Calculated properties

rev-vdW-DF2 predicts that solid Sn(S2CNEt2)4 (molecular crystal, space group C2/c, 2 formula units per primitive cell) has a mean Sn-S bond length of 2.582 Å, a shortest intermolecular S-H contact of 2.70 Å, a shortest intermolecular C-H contact of 2.63 Å and a shortest intermolecular H-H contact of 2.19 Å.